First-principles data

Mg2SeTe in P3m1 by HSE → formation energy -1.21 eV/atom
Pt2CuS4 in P2/m, Zn substituting for Cu, 1 in 4 by rev-vdW-DF2 (remark: doubtful: it includes the strain energy of another functional's geometry) → energy of substitution -0.19 eV